DFT-r2SCAN gives the (100) surface of ordered In0.8Ga0.2P (I-4) (13.7 Å film) a surface energy of 1.08 J/m².

DFT-PBEsol gives the neutral selenium vacancy (site 1 of 3) in Pb8S3Se3Te2 (Pm) (32-atom cell, from the pure elements) an energy of formation of 2.15 eV.

mTASK gives Ag substituting for Pd in KNaPdSe2 (Cmc21) (1 in 6) a computed largest eigenvalue gap in the neighborhood of the Fermi level of 0.742 eV and a computed HOMO-LUMO energy gap ΔEHL of 0.485 eV.

MS-PBEl predicts that Fe substituting for Mo in V7Mo (R-3m) (1 in 4) (remark: doubtful: it includes the strain energy of another functional's geometry) has an energy of substitution of -0.30 eV.

TM gives CoFe5 (P-1) a magnetic moment of 2.38 μB per atom.

DFT-r2SCAN predicts that the (11-20) surface of CoFe3Mn3 (R3m) (3.6 Å film) (remark: not the ground state; doubtful) has a workfunction of 3.71 eV.

MACE-MPA-0+D3(BJ) (machine-learned potential) gives a sheet of Hf2PtS3Se3 (Cm) (1 layer) a cleaving energy of 0.51 J/m².

DFT-r2SCAN predicts that copper-site zinc in BiCu2K4Sb (Amm2) (1 in 8) has a lattice parameter along the a axis of 6.278 Å, a b of 10.62 Å, a length of lattice vector c of 8.068 Å, an average bond length at the dopant site (3 nearest neighbors) of 2.582 Å and an atomic volume change ΔΩ/Ω0 of 0.955 %.